Calculated properties

rhombohedral Al₂CNOSc (space group R3̄m) by r2SCAN => calculated Kane energy at the minimum direct band gap 0.00 eV
triclinic O₁₂Y₄Zr₃ (space group P1̄), gap: HSE06, wavelength: 589, thickness: 500 by r2SCAN => calculated Kane energy at the minimum direct band gap 0.08 eV
orthorhombic Ba₂La₂Se₅ (space group Cmce) by r2SCAN => calculated Kane energy at the minimum direct band gap 0.21 eV
monoclinic GeKS₄Y (space group P2₁) by r2SCAN => calculated Kane energy at the minimum direct band gap 0.08 eV
α-LiFeO2-type InLiO₂ by r2SCAN => calculated Kane energy at the minimum direct band gap 3.90 eV
gamma-CuI (space group F4̄3m), gap: HSE06, wavelength: 589, thickness: 500 by r2SCAN+rVV10 => calculated Kane energy at the minimum direct band gap 5.02 eV
MgCd4Se5 (space group I-4) by r2SCAN => calculated Kane energy at the minimum direct band gap 10.07 eV
rhombohedral InNaS₂ (space group R3̄m) by r2SCAN => calculated Kane energy at the minimum direct band gap 0.00 eV